Simulation summary

crystal; space group; system; method; remark; result
Y2BiSb(10-11) surface; R-3m; a half layer of Bi termination above Y; r²SCAN+rVV10; -; directionally averaged tensile surface stress 0.1 N/m
Li8PtO6; R-3; (10-11) surface, ending in Li over O, from the bulk band edges; HSE; -; IP 4.68 eV
Ca2W2N5; C2/m; dilute Cu solute; r²SCAN; it replaces Ca; "solution energy referenced to the solute chemical potential at saturation 0.49 eV; solute-induced volume change -2.0 Å³ per solute atom"
wurtzite gallium nitride; P63mc; complex of germanium incorporated on the gallium sublattice and a native nitrogen interstitial; r²SCAN; -; "complex binding energy for Ge_Ga• + N_i• -> (Ge_Ga–N_i)•• (energy cost of separating the pair) -0.65 eV; complex binding energy for Ge_Ga• + N_i× -> (Ge_Ga–N_i)• (energy cost of separating the pair) 0.18 eV; complex binding energy for Ge_Ga• + N_i′ -> (Ge_Ga–N_i)× (energy cost of separating the pair) 0.94 eV"
wurtzite beryllium telluride; -; beryllium vacancy defect; r²SCAN with HSE06 band edges; -; "number of unpaired electrons in the -1 charge state 1; number of unpaired electrons in the -2 charge state 0.00"
C15 CaNi2(100) surface; -; a half layer of Ni termination above Ca; r²SCAN; -; E_vac − E_F 3.12 eV
BaSb2B4O12; C2/c; (001) surface, ending in half a plane of Sb over O; r²SCAN; -; vertical relaxation of surface antimony (negative towards the centre of the slab) 0.01 angstrom
C10H18N2O8Zn; P21/c; hydrogen vacancy defect, site 4e at 0.16 0.24 0.94; r²SCAN+rVV10 with HSE06 band edges; -; "number of unpaired electrons in the +1 charge state 0.00; number of unpaired electrons in the 0 charge state 1; number of unpaired electrons in the -1 charge state 0.00"
Ge2SeS(001) surface; P21/m; Ge termination above Se; r²SCAN+rVV10; -; E_surf 0.25 J/m²
SrAgAs(0001) surface; P63/mmc; a half layer of Sr termination above AgAs, from the bulk band edges; r²SCAN; The ionisation energy lies outside the usual range, so it may be wrong; CBM depth below vacuum 1.18 eV
NbVxP1−xO5 (x = 0.5); Pnma; random alloy; r²SCAN; -; formation energy per atom -2.70 eV/atom
BiCuPdSe3; P212121; Bi on Pd's site; r²SCAN with HSE06 band edges; -; "number of unpaired electrons in the 0 charge state 1; number of unpaired electrons in the -1 charge state 0.00"
double perovskite calcium magnesium tungstate; -; nitrogen incorporated on the oxygen sublattice, site 4e at 0.26 0.72 0.45; r²SCAN with HSE06 band edges; further charges may be stable; "number of unpaired electrons in the +3 charge state 0.00; number of unpaired electrons in the +2 charge state 1; number of unpaired electrons in the 0 charge state 1; number of unpaired electrons in the -1 charge state 0.00"
CdZn2Te3; Cc; tellurium-on-zinc antisite, site 4a at 0.0 0.42 0.0, in the growth that favours it most; r²SCAN+rVV10 with HSE06 band edges; -; E_form (E_F at midgap) 1.92 eV
zinc-blende gallium arsenide; -; arsenic-vacancy-assisted migration of arsenic-site phosphorus, charge state +1; r²SCAN; this method missed its lab check; 3D migration barrier 2.58 eV
Ca2Au2InAl3(001) surface; Cm; In termination above Al; r²SCAN; -; E_vac − E_F 4.13 eV
PtTiTe2; P21/c; -; r²SCAN+rVV10; -; volume 25.1 Å3/atom
La2Al2Ge(001) surface; Cmcm; La2Al2Ge termination above La2Al2Ge; r²SCAN; -; E_vac − E_F 3.45 eV
Y4Al2O9; P21/c; O vacancy, site 4e at 0.08 0.51 0.39; DD-RSH-CAM; further charges may be stable; "ε(2+/+) − E_v 4.71 eV; E_c − ε(2+/+) 2.99 eV; ε(+/0) − E_v 5.72 eV; E_c − ε(+/0) 1.98 eV"
SrIr4B4; P42/n; (100) surface, ending in half a plane of Sr over Ir; r²SCAN; -; E_vac − E_F 3.10 eV
Ca3MgPd3; Cmcm; (001) surface, ending in half a plane of Mg over Pd; r²SCAN; -; E_surf 0.96 J/m²
bixbyite-type praseodymium(III) oxide; -; neutral oxygen vacancy defect, O-rich; r²SCAN; -; E_f 6.54 eV
MnFe3O5(001) surface; Cmcm; MnO termination above O, from the bulk band edges; HSE; -; CBM depth below vacuum 3.40 eV
Y5Ta2O12; C2/m; (100) surface, ending in Y over Y and 2 O; r²SCAN; -; E_vac − E_F 1.48 eV
ZnInGeAs3(20-1) surface; Cm; a half layer of Zn termination above As; r²SCAN+rVV10; -; "mean surface energy γ 0.92 J/m²; half the trace of the mean surface stress tensor (tensile positive) 0.9 N/m"
V4SiSb2(110) surface; I4/mcm; a half layer of Sb termination above 2 V; r²SCAN; -; E_vac − E_F 5.02 eV
Au3NbTe4; P-43m; I on Te's site, in the growth that favours it most; r²SCAN+rVV10 with HSE06 band edges; -; E_form (E_F at midgap) 2.00 eV
hafnium oxide (HfO2); Pca21; hydrogen incorporated on the oxygen sublattice, site 4a at 0.23 0.96 0.75, in the growth that favours it most; r²SCAN with HSE06 band edges; further charges may be stable; "formation energy at the VBM for charge state +1 -3.45 eV; formation energy at the VBM for charge state 0 1.52 eV; formation energy at the VBM for charge state -1 6.31 eV"
calcite-type ScBO3; R-3c; B and Sc on each other's sites, charge: 0; r²SCAN; ends as another defect, in which an exchanged atom lies far from the site that it was given; energy cost of swapping two nearby atoms 3.41 eV
CsNaMoO4·2H2O(001) surface; P212121; Na termination above O; r²SCAN; -; directionally averaged tensile surface stress -0.5 N/m
YScNi2Al(011) surface; Imm2; Sc termination above Ni and, on the other side, Y termination above Ni; r²SCAN; -; "mean surface energy γ 1.45 J/m²; half the trace of the mean surface stress tensor (tensile positive) 1.6 N/m"
C3H3InO6; P63; Sn on In's site; r²SCAN+rVV10 with HSE06 band edges; -; "ZPL for capture of a valence-band hole (initial charge state -1) 3.59 eV; relaxation energy for hole capture in charge state -1 1.51 eV; average vibrational quantum for hole capture by a center of charge -1 53 meV; classical barrier for nonradiative hole capture in charge state -1 0.72 eV; photoluminescence peak energy for radiative recombination of a valence-band hole with the defect in charge state -1 2.08 eV; emission linewidth at 300 K for hole capture by the -1 charge state 0.76 eV"